HSE06 hybrid DFT predicts that NiGaGe in P4/nmm has a calculated E<sub>gap</sub> of 0.00 eV.
optB88-vdW gives CrVNb<sub>4</sub>C<sub>2</sub>N<sub>4</sub> in Cm (+3% biaxial (100) strain at constant perpendicular cell length) a calculated E<sub>gap</sub> of 0.00 eV.
HSE06 hybrid DFT predicts that Hg<sub>2</sub>AuBSe<sub>2</sub>S<sub>2</sub> in Pmn2<sub>1</sub> has a calculated E<sub>gap</sub> of 1.28 eV.
HSE06 hybrid DFT predicts that SnHgCu<sub>2</sub>Se<sub>2</sub>Te<sub>2</sub> in Fmm2 (remark: doubtful) has a calculated E<sub>gap</sub> of 0.24 eV.